Calculated properties

Within TM, monoclinic CsLiCd3O4 [Cm, no. 8] is found to have a conduction-band effective mass of 0.24 m₀. Within r2SCAN meta-GGA, FrRb2TaTe4 [I-42m] is found to have a conduction-band effective mass of 0.81 m₀. tetragonal GeC [P4_2/mnm, no. 136] was studied in HSE06 hybrid DFT, where its conduction-band effective mass equals 0.35 m₀. GaAl4PSb4 [Imm2] was studied in r2SCAN meta-GGA, where its conduction-band effective mass equals 0.17 m₀. Within r2SCAN meta-GGA, monoclinic CaGaI3 [C2/m, no. 12] (remark: doubtful) is found to have a conduction-band effective mass of 0.73 m₀. monoclinic SrCaLa2Ag2Te6 [Pm, no. 6] was studied in TM, where its conduction-band effective mass equals 0.39 m₀. rhombohedral HgSrO2 [R-3m, no. 166] was studied in DFT (PBEsol), where its conduction-band effective mass equals 0.57 m₀. rhombohedral Cs3K3Te2SSe3 [R3, no. 146] was studied in DFT (PBEsol), where its conduction-band effective mass equals 0.37 m₀. Within r2SCAN+D3(BJ), ZnBi2F12 [P-1] is found to have a conduction-band effective mass of 0.81 m₀. monoclinic AuCuSeS3 [P2_1/m, no. 11] was studied in r2SCAN+rVV10, where its conduction-band effective mass equals 0.72 m₀. Within HSE06+D3, a sheet of HfSHBr [R3m] (1 layer) is found to have a conduction-band effective mass of 1.87 m₀. Within DFT (PBEsol), trigonal ordered CdSe0.5S0.5 [P3m1, no. 156] is found to have a conduction-band effective mass of 0.08 m₀. Within DFT-LDA, monoclinic Rb2SrZn2Se2S2 [Cm, no. 8] is found to have a conduction-band effective mass of 0.22 m₀. Within HLE17, monoclinic Nb2O5 [C2/m, no. 12] (remark: doubtful: a label or description may not fit the structure that was computed) is found to have a conduction-band effective mass of 0.84 m₀. In the lab, Nb2O5 (α) shows an electron mass of 4 m_e (oxygen-deficient, n-type, Seebeck effect). tetragonal CsPdC2N2Br [I4/mmm, no. 139] was studied in DFT (PBEsol) (remark: doubtful), where its conduction-band effective mass equals 0.94 m₀. Within DFT-LDA, SiBiTe3 [P-31m] is found to have a conduction-band effective mass of 0.18 m₀.